- SnGeTe₂ (space group Pm): r2SCAN meta-GGA calculated band gap 0.0 eV